Computed values

When W on Al's site in wurtzite AlN [P63mc] (charge -1, spin 2, about Cs symmetry, nucleus: Al with 4 N at 1.83 to 1.90 Å, 3.32 Å from the atom with the most spin, mean of 2 alike) is calculated with PBEsol on HSE06 geometries (remark: sensitive to the k-mesh), the aluminum-27 nuclear quadrupole coupling eQV_zz/h is -3.40 MHz and the Voronoi spin population of the atom is 0.028 electrons. We ran r2SCAN on HSE06 geometries on a N-for-O substitution next to a Mg-for-Al substitution in alpha-Al2O3 [R-3c] (charge -1, spin 1/2, about C1 symmetry, nucleus: Al with 5 O at 1.88 to 1.97 Å and 1 N at 1.96 Å, 1.96 Å from the atom with the most spin) and found that its aluminum-27 nuclear quadrupole coupling eQV_zz/h is -5.00 MHz and its Voronoi spin population of the atom is -0.001 electrons.